Computed values

Calculations on Mg2Rh5GeB2 (space group P4/mbm) with r²SCAN yield a magnitude of the Ge quadrupole coupling constant of 47.5 MHz, a highest ν_NQR(Ge) of 7.92 MHz, a B-site Vzz of 0.20 ×10²¹ V/m², a B-site field-gradient asymmetry parameter of 0.46, a magnitude of the B quadrupole coupling constant of 0.192 MHz and a highest ν_NQR(B) of 0.099 MHz.

With r²SCAN+rVV10, we obtain for ZrSe2S (space group P21/m) a Zr 4d PDOS per atom integrated over occupied states of 2.8, a Se 4p PDOS per atom integrated over occupied states of 4.4, a DOS-weighted average of E − E_VBM over occupied Se 4p states of -2.82 eV, a S 3p PDOS per atom integrated over occupied states of 4.3 and a DOS-weighted average of E − E_VBM over occupied S 3p states of -3.61 eV.